ullmannite-type BiIrSe by TASK → median energy of the optical transitions 3.159 eV
SiSTe (space group P21/c) by DFT (LDA) → median energy of the optical transitions 4.708 eV
Ca6PtO8 (space group Fm-3m) by DFT-PBEsol → median energy of the optical transitions 7.781 eV
arsenopyrite-type P₂Rh by evGW0@r²SCAN → median energy of the optical transitions 4.175 eV